Calculated properties

[PBEsol + non-self-consistent spin-orbit coupling on rescaled r2SCAN geometries] hexagonal Re (P6_3/mmc), freestanding 1.91-nm-thick (10-10)-oriented thin film, 16 atomic layers thick, outermost Re layer on each side 0.80 Å from the subsurface layer before relaxation: density of states at the Fermi level = 0.763 states/(eV atom)
[r2SCAN ΔSCF] CuAu-type GaInAs2, complex formed by a substitutional Te impurity at the As site and a vacancy on the As sublattice, In and Ga in alternate (001) planes (the real alloy is mostly random), charge +2, atom: In with 2 As at 2.70 to 2.76 Å, 1 Te at 2.93 Å and 1 In at 3.05 Å, 1.9 Å from the defect (remark: such values missed their lab check, which had only other elements; one k-point can split like atoms by about 0.3 eV): core-level In 3d binding-energy shift (relative to the perfect crystal) = 0.53 eV, initial-state part of the In 3d shift (relative to the perfect crystal) = 0.63 eV, final-state (screening) part of the In 3d shift (relative to the perfect crystal) = -0.10 eV
[rev-vdW-DF2] Rh(CH2CHCH2)3* + H* → Rh(CH2CHCH2)2* + CH3CHCH2* on Rh(211) (11.2 H/nm² precoverage), surface cell area 1.78 nm² (remark: this method missed its lab check on clean surfaces' barriers; a lower path, on which other bonds change too, may exist; the barrier may be too low, as DFT didn't follow the whole path): activation barrier from the separately adsorbed reactants = 0.58 eV
[PBEsol on HSE06 geometries] monoclinic ZrO2 (P2_1/c), complex formed by a substitutional C impurity at the O site and a substitutional Hf impurity at the Zr site, q = -1, S = 1/2, 4-fold coordinated O site with a mean Zr–O distance of 2.21 Å, approximate C1 symmetry (remark: this charge is never the stable one): net spin on all the C atoms = 0.64 electrons, net spin on all the Hf atoms = 0.00 electrons, net spin on all the O atoms = 0.23 electrons, net spin on all the Zr atoms = 0.13 electrons
[r²SCAN] amorphous oxide of In and Zn in the atomic ratio 1:5, O atom (bonded to 4 Zn; 3.21 Å from the defect) at interstitial H (charge +1; as a hydroxyl; nearest metals Zn at 2.2 Å, Zn at 2.3 Å, Zn at 2.4 Å, Zn at 2.5 Å and Zn at 2.6 Å) (remark: such values missed their lab check; a learned potential made the glass): quadrupole coupling C_Q of ¹⁷O = 3.91 MHz, field-gradient asymmetry η = 0.30
[LAK on r2SCAN geometries] diamond-structure Ge (Fd-3m) in which V replaces 0.781% of the atoms (N_V = 3.4×10²⁰ cm⁻³), periodic charge-neutral doping, pristine r2SCAN lattice constants, SOC not included, using the L-valley conduction band edge (remark: not checked against measurements): dopant scattering potential for holes (rms matrix element times cell volume, between states 0.48 Å⁻¹ apart and 0.28 eV from the band edge) = 48 eV Å³
[r2SCAN ΔSCF on HSE06 geometries] SiO2-covered Si(001) (model #4), O atom (bonded to 2 Si at 1.61 to 1.62 Å with an angle of 138°; 2.0 Å from the defect's centre; 3.5 Å into the amorphous SiO2 from the interface) at a Si dangling bond (backed by three O) with added F (charge 0; 2.6 Å into the amorphous SiO2 from the interface) in a stack (remark: atoms' shifts narrowly missed their lab check; one small model of the interface): core-level O 1s binding-energy shift (relative to the same atom without the defect) = 0.31 eV
[r²SCAN] O vacancy near the interface of nitrided SiO2 on 4H-SiC(11-20), 2.6 Å into the amorphous SiO2 from interface 1, at a site bonded to 2 Si, Fermi level at the VBM of 4H-SiC, against O2 molecules (remark: one site in one model; not checked against measurements): formation energy (charge 0) = 5.42 eV
[r²SCAN] amorphous In2O3 (a-In2O3), O atom (bonded to 4 In; 3.11 Å from the defect) at interstitial H (charge -1; as H on metal; nearest metals In at 1.9 Å, In at 2.0 Å, In at 2.8 Å, In at 3.0 Å and In at 3.3 Å) (remark: not checked against measurements; a learned potential made the glass; usually not the lowest form at this charge; without the cell's charged background, about 0.2 eV higher per unit of positive charge; with the core hole its sign may differ): initial-state O 1s binding-energy shift (relative to its element's mean in the defect-free film) = 0.60 eV, initial-state O 1s binding-energy shift (relative to the same atom without the defect) = 0.10 eV
[r2SCAN molecular dynamics] α-quartz SiO2(0001) with 9.7 F per nm², recoil ejection of SiF2 from the surface, kick along the outward normal to the group SiF2 as a whole, which has 2 Si-O bonds to the surface and whose Si lies 1.29 Å below the highest atom, 1.44 nm² cell at 0 K, one trajectory after a recoil of 17.83 eV, the departing fragment being the kicked atoms with any ligands that hung on them, less any that have broken away (remark: may be off, as the trajectory didn't conserve energy well): rise of the departing fragment (at 7.5 fs) = 0.53 Å, rise of the departing fragment (at 16.46 fs) = 1.07 Å, rise of the departing fragment (at 26.15 fs) = 1.53 Å, rise of the departing fragment (at 42.21 fs) = 2.03 Å, rise of the departing fragment (at 79.44 fs) = 2.52 Å, rise of the departing fragment (at 157.06 fs) = 3.01 Å
[DLPNO-CCSD(T)/CBS//B3LYP-D4 plus ωB97M-V/SMD solvation with no outer waters] reduction [GeF2(OH)3]⁻ + 2 H⁺ + 2 e⁻ → [GeF2(OH)]⁻ + 2 H2O in aqueous solution (remark: the same calculation in ωB97M-V/SMD missed its lab check; the method's mean absolute error on like measurements is 0.29 V): standard reduction potential vs SHE = -0.09 V
[rev-vdW-DF2] CH3CH2OH adsorbed on Ir(111) precovered with 1.9 (EtCp) per nm², 1.61 nm² cell: net Bader charge on the adsorbate = -0.08 e, work function change on adsorption = 0.23 eV, highest harmonic wavenumber of the adsorbate = 3323 cm-1
[r²SCAN] amorphous mixed oxide of indium, gallium and zinc in the atomic proportions 4:2:3, Ga atom (with a share of the trapped electrons; neighbours O at 1.84, 1.91 and 2.11 Å; nearest metal Zn at 2.46 Å; 1.49 Å from the defect) at an O vacancy with one H 2.2 Å away (charge -1; as H on metal; the missing O was bonded to 1 In, 1 Ga and 2 Zn; the metals nearest to the vacant site are Zn at 1.4 Å, Ga at 1.5 Å, Zn at 2.0 Å, In at 2.4 Å and Zn at 3.4 Å) (remark: a learned potential made the glass; it may ionize in a larger cell; metals trap two of the electrons, and in HSE06 such forms are almost never as stable as charge +1): gain of s electrons in the atom's sphere (relative to the same atom without the defect) = 0.15
[optB88-vdW on rev-vdW-DF2 geometries] clean Ni(111), ordered monolayer of the thiol C6HF5S (R-SH → RS* + ½ H2, R = pentafluorophenyl), 1-molecule cell, 2.75 molecules/nm² (remark: not checked against measurements; noisy by about 0.05 eV): work function of the uncoated surface = 5.38 eV
[r2SCAN+rVV10] clean Al(111), reaction CoCp2 → Co(C5H5)* + C5H5* (dissociative adsorption), 1.10 nm² surface cell: zero-point correction to the adsorption energy before reaction = 0.02 eV, zero-point correction to the reaction energy (from the separated reactants to the product) = -0.01 eV
[r²SCAN] interstitial H in amorphous In-La-O with an In/La atomic ratio of 5/1, q = -1, O–H group with O–In = 2.16, 2.20, 2.49 Å and H···O = 1.67 Å to the next O (remark: a learned potential made the glass; this method's wavenumbers just missed their lab check): harmonic O-H stretch wavenumber = 3179 cm-1, O-H bond length = 0.990 Å, Bader charge of H = 0.60 e
[HSE06] ZrHfO4 (Pc), complex formed by a substitutional C impurity at the O site and a substitutional F impurity at the O site, polar orthorhombic phase, Hf and Zr in alternate (001) planes, charge 0, spin 1/2, on the O site with 1 Hf and 2 Zr at a mean 2.11 Å and the O site with 2 Hf and 2 Zr at a mean 2.19 Å, about C1 symmetry, nucleus: C with 2 Hf at 2.15 to 2.26 Å and 2 Zr at 2.20 to 2.22 Å, part of the defect and with the most spin (remark: this charge is never the stable one): principal ¹³C hyperfine value (smallest in size) = -28.0 MHz, principal ¹³C hyperfine value (middle in size) = -29.2 MHz, principal ¹³C hyperfine value (largest in size) = 146 MHz, core-polarization part of the isotropic ¹³C hyperfine coupling = -67.9 MHz
[binary-encounter-Bethe (BEB) theory on G0W0 levels//ωB97X-D3(BJ)] gaseous SiHFBr2, name: dibromofluorosilane (remark: not checked against measurements): total electron-impact ionization cross section at 12 eV = 0.195 Å², total electron-impact ionization cross section at 15 eV = 1.81 Å², total electron-impact ionization cross section at 20 eV = 4.65 Å², total electron-impact ionization cross section at 30 eV = 8.53 Å², total electron-impact ionization cross section at 50 eV = 11.5 Å², total electron-impact ionization cross section at 70 eV = 12.0 Å²
[G0W0@ωB97X-D3(BJ)//ωB97X-D3(BJ)] gaseous mmp, name: 1-methoxy-2-methyl-2-propoxyl radical (remark: not checked against measurements): binding energy of occupied level 7 (counted from the highest, with levels of like energy grouped) = 12.9 eV, binding energy of occupied level 8 (counted from the highest, with levels of like energy grouped) = 13.2 eV, binding energy of occupied level 9 (counted from the highest, with levels of like energy grouped) = 13.3 eV, binding energy of occupied level 10 (counted from the highest, with levels of like energy grouped) = 13.5 eV, binding energy of occupied level 11 (counted from the highest, with levels of like energy grouped) = 13.8 eV, binding energy of occupied level 12 (counted from the highest, with levels of like energy grouped) = 14.1 eV
[rev-vdW-DF2//r2SCAN+rVV10] NiF2 (110) surface, reaction Ni* + F* + Ga(NMe2)3(g) → Ni(NMe2)* + GaF(NMe2)2(g) at a top Ni atom (originally bonded to 5 F), 1.20 nm² surface cell (remark: not checked against measurements): reaction energy of the ligand's uptake = 0.18 eV
[r2SCAN-D4/SMD//B3LYP-D4] aqueous oxidation of the Si-Si bond of SiF3-SiH2CH3 (a cluster model of carbon-doped silicon) by HO2⁻, 3 additional explicit water molecules, 1 M etchant, stepwise oxidation (remark: this method missed its lab check; the change with temperature is unreliable; another path, with a much lower barrier, may be taken instead): log10 of the Eyring rate per bond in s⁻¹ (80 °C, 1 mol/L of etchant) = 8.8
[r2SCAN molecular dynamics] unsupported monolayer graphene, one impact of a neutral 15 eV Ar atom, incident along the normal, aimed at a point 0.1 Å from the highest C atom, on a line that passes 0.10 Å from C at the top and 1.36 Å from C at the top, slab at 0 K, at the moment of the greatest force on the projectile (remark: one trajectory, not a mean): force on the projectile = 18.1 eV/Å, distance from the projectile to the nearest C atom = 1.79 Å, depth of the projectile (below the host's highest atom, negative above it) = -1.40 Å, kinetic energy of the projectile = 3.23 eV
[PBEsol on rescaled r2SCAN geometries] excess carbon atom in a-Ru80P20, one cell, most favorable site, Ru–1.94/1.98/2.05/2.10/2.15/2.37 Å, ZPE neglected (remark: not checked against measurements; a learned potential made the glass): solution energy at the most stable site (per atom, from diamond) = 0.54 eV
[RPBE//rev-vdW-DF2] formation of MoN(PF3)* and PF3* from MoN(PF3)2* on the Mo/N-terminated (001) facet of β-phase Mo2N (remark: the barrier may be too low, as DFT didn't follow the whole path; an earlier saddle may be higher): activation barrier from the adsorbed reactant = 0.83 eV
[r2SCAN+rVV10] BiSbTe3 (P2/m), interstitial Cu, an ordered alloy: Bader charge of the Cu atom (defect charge +1) = 0.20 e
[r²SCAN] sphalerite (ZnS), substitutional Al impurity at the Zn site: distance from the Al atom to its nearest neighbour, S (charge +1) = 2.27 Å, displacement of the Al atom from the lattice site (charge +1) = 0.01 Å
[HSE06] N on O's site near the interface of SiO2 on the polar faces of Al0.25Ga0.75N, 1.1 Å into the amorphous SiO2 from interface 1, the metal face, (0001), of Al0.25Ga0.75N against SiO2, at a site bonded to 1 Al + 1 Si (remark: one site in one model; this method missed its lab check; includes rebonding): vertical level above valence band of Al0.25Ga0.75N (charge 0 to -1) = 4.03 eV, relaxation energy after the vertical transition (charge 0 to -1) = 1.39 eV, vertical level above valence band of Al0.25Ga0.75N (charge -1 to 0) = 1.25 eV, relaxation energy after the vertical transition (charge -1 to 0) = 1.39 eV, mass-weighted displacement ΔQ between the charge states (0/-1) = 10.0 amu^½ Å
[PBEsol ΔSCF on r2SCAN+rVV10 geometries] clean monoclinic HfO2(001) surface, surface Hf atom (bonded to 4 O, and to 2 F of the adsorbate; 0.9 Å below the adsorbate-free surface's top heavy atom) beside reacted NF3 (split into N (on O) and 3 × F (on Hf)), at a coverage of 0.95/nm² (remark: its lab check passed, but had no case like this; the surface is metastable, as it has a lower form; its calibration, in a metal, may not carry over; other products may be lower; less sure for a transition metal in a compound): core-level Hf 4f7/2 binding energy (from the vacuum level of the adsorbate-free surface, calibrated to one measured line) = 22.07 eV
[DD-RSH-CAM] rhombohedral Bi2Se3, P in an interstitial position (remark: a lower state may be missing; spin-orbit coupling matters here, and is left out; this method missed its lab check): transition level above valence band (+3/+1) = 0.66 eV, transition level below conduction band (+3/+1) = 0.09 eV
[r2SCAN+rVV10] initially clean β-Si3N4(10-10) surface after adsorption of 0.8 HBr molecules per nm², 1.32 nm² surface cell (remark: a rebuilt layer, which a real surface needn't reach): mean Bader charge (added Br bonded to 1 Si) = -0.73 e, mean Br-Si bond length (added Br bonded to 1 Si) = 2.204 Å
[r²SCAN] cubic TiRu (Pm-3m), substitutional Os impurity at the Ru site (remark: not checked against measurements): solution energy (against bulk Os and bulk Ru) = 0.06 eV
[r²SCAN] hexagonal GaN (P6_3mc), O interstitial at a threading edge dislocation, Burgers vector 1/3⟨11-20⟩, line along [0001], glide plane (1-100), core structure: 8 ring, one defect per 10.4 Å of line (remark: this method missed its lab check in Si; the clean core has a lower form, which was corrected for; the core shifts or is rebuilt, so it depends on the defects' spacing): binding energy to the dislocation (positive if they attract, Fermi level 0.5 eV above the valence band) = 4.14 eV, binding energy to the dislocation (positive if they attract, Fermi level 2.03 eV above the valence band) = 5.13 eV